Computed values

With r2SCAN, we obtain for the (001) facet of Nb2LaRb2O7Cl (P4/mmm) a surface energy of 0.31 J/m². Calculations on the (101) surface of MnNi7As2 (I4/mmm) with r2SCAN yield a surface energy of 1.63 J/m². Calculations on the (103) facet of Cu2YSi2 (I4/mmm) with r2SCAN yield a surface energy of 1.42 J/m². With r2SCAN+rVV10, we obtain for the (131) facet of Bi2Ca (Cmcm) a surface energy of 0.60 J/m².